Simulation summary

Calculations on AlGeBi (I4_1md) with r²SCAN+rVV10 yield a volume of 28.9 Å³ per atom.

With r²SCAN, we obtain for Cs9(CN)2I7 (Immm) a net moment of 0.00 μB per atom.

With r²SCAN, we obtain for CrRhPt2(212) (P4/mmm) a surface energy of 2.20 J/m².

With r²SCAN+rVV10, we obtain for Mg5Se3 (P4/nmm) a density of 3.52 g/cm³, an energy above competing phases of 36 meV/atom, a cohesive energy of 3.22 eV/atom and a states at Fermi level of 0.11 per eV per atom.

With r²SCAN, we obtain for Nb2V4O9 (P3_1) a bulk modulus of 176 GPa.

With r²SCAN, we obtain for RuIrTaSe6 (Pmn2_1) a volume of 22.6 Å³ per atom.

Calculations on MgAl2Sb2Se4 (P-3m1) with G0W0 with spin-orbit coupling yield a calculated band gap of 0.98 eV.

With r²SCAN, we obtain for TiV2O4 (P-3m1) a density of 4.49 g/cm³, an energy above competing phases of 121 meV/atom and a cohesive energy of 6.29 eV/atom.